{"formula": "KMn(SeO4)2", "sg": "P-1", "xc": "DFT-r2SCAN", "magnetic moment per atom [μB/atom]": 0.00}